Calculated properties

anatase-type tantalum oxynitride was studied in r2SCAN, where its formation energy equals -2.11 eV per atom.
NaGeS₂ (R-3m) was studied in r2SCAN+rVV10, where its formation energy equals -0.68 eV per atom.
Within r2SCAN, Ti₃B₄N (R-3m) is found to have a formation energy of -1.27 eV per atom.
Within HSE06, osarsite (OsAsS) is found to have a formation energy of -0.49 eV per atom.
Within r2SCAN+U, W₂Cu₄BiTlO₁₂ (P2₁2₁2₁) is found to have a formation energy of -1.42 eV per atom.
Within PBEsol, CoSc₂LiC₄ (Immm) is found to have a formation energy of -0.26 eV per atom.
Within r2SCAN, Al₄VTiB₁₂ (P6/mmm) is found to have a formation energy of -0.31 eV per atom.
Within PBEsol, MgNi2Sb (Fm-3m) is found to have a formation energy of -0.25 eV per atom.